GaN (P63mc) with Mn on 2.78% of the Ga sites (1.2×10²¹ cm⁻³), periodic array of neutral dopants, at the undoped r2SCAN lattice, site symmetry 3m, no spin-orbit coupling; TASK on r2SCAN geometries (remark: not checked against measurements; the valence band edge is ill-defined); calculated average majority-spin in-gap impurity band energy relative to the VBM: 0.87 eV; calculated lower edge of the spin-up (majority) impurity band in the bandgap relative to EV: 0.63 eV; calculated upper limit of the majority-spin band of impurity gap states above the valence-band maximum (VBM): 1.12 eV; degree of filling of the spin-majority impurity band in the forbidden gap: 67 %; in-gap IB weight on Mn (majority spin, ↑): 49 %; projection of the spin-up (majority) in-gap impurity band onto the atoms adjacent to Mn: 31 %
MoS2 (2H polytype, P63/mmc) containing 3.7×10²⁰ Re atoms per cm³ on 2% of its Mo lattice sites, bulk layered material, ordered neutral dopants, lattice constants fixed at pristine r2SCAN+rVV10 values, SOC neglected; LAK on r2SCAN+rVV10 geometries (remark: not checked against measurements; its carriers are neither clearly free nor bound); calculated average majority-spin in-gap impurity band energy relative to the VBM: 1.02 eV; calculated lower edge of the spin-up (majority) impurity band in the bandgap relative to EV: 0.95 eV; calculated upper limit of the majority-spin band of impurity gap states above the valence-band maximum (VBM): 1.09 eV; degree of filling of the spin-majority impurity band in the forbidden gap: 72 %; in-gap IB weight on Re (majority spin, ↑): 21 %; projection of the spin-up (majority) in-gap impurity band onto the atoms adjacent to Re: 7 %
heavily N-doped diamond (Fd-3m, doping concentration 5.5 × 10²¹ cm⁻³, 3.12% of C lattice sites), ordered doping, neutral 3m-symmetry centers, lattice parameters constrained to undoped r2SCAN values, excluding spin-orbit coupling; HSE06 on r2SCAN geometries (remark: not checked against measurements; the valence band edge is ill-defined); calculated average majority-spin in-gap impurity band energy relative to the VBM: 2.37 eV; calculated lower edge of the spin-up (majority) impurity band in the bandgap relative to EV: 1.93 eV; calculated upper limit of the majority-spin band of impurity gap states above the valence-band maximum (VBM): 2.69 eV; degree of filling of the spin-majority impurity band in the forbidden gap: 100 %; in-gap IB weight on N (majority spin, ↑): 27 %; projection of the spin-up (majority) in-gap impurity band onto the atoms adjacent to N: 48 %
F-doped 2H-WSe2 (P63/mmc, 6.25% of Se sites substituted, 2.0×10²¹ cm⁻³), bulk layered material, dopants in the neutral charge state, periodically repeated, pristine-host r2SCAN+rVV10 cell, Cs (m) point symmetry at the dopant site, without SOC; TASK on r2SCAN+rVV10 geometries (remark: not checked against measurements; another form is close in energy, and other methods may prefer it); calculated average majority-spin in-gap impurity band energy relative to the VBM: 0.28 eV; calculated lower edge of the spin-up (majority) impurity band in the bandgap relative to EV: 0.12 eV; calculated upper limit of the majority-spin band of impurity gap states above the valence-band maximum (VBM): 0.41 eV; degree of filling of the spin-majority impurity band in the forbidden gap: 100 %; in-gap IB weight on F (majority spin, ↑): 6 %; projection of the spin-up (majority) in-gap impurity band onto the atoms adjacent to F: 75 %
γ-InSe:Sn (R3m) with 2% of In replaced by Sn (3.4 × 10^20 cm^-3), bulk layered crystal, periodic array of neutral dopants, site beside 3 Se and 1 In (in its layer's upper half, along z), at the undoped r2SCAN+rVV10 lattice, site symmetry m, no spin-orbit coupling; r2SCAN on r2SCAN+rVV10 geometries (remark: not checked against measurements; another form is close in energy, and other methods may prefer it; its carriers are neither clearly free nor bound); calculated average majority-spin in-gap impurity band energy relative to the VBM: 0.76 eV; calculated lower edge of the spin-up (majority) impurity band in the bandgap relative to EV: 0.57 eV; calculated upper limit of the majority-spin band of impurity gap states above the valence-band maximum (VBM): 0.79 eV; degree of filling of the spin-majority impurity band in the forbidden gap: 100 %; in-gap IB weight on Sn (majority spin, ↑): 19 %; projection of the spin-up (majority) in-gap impurity band onto the atoms adjacent to Sn: 47 %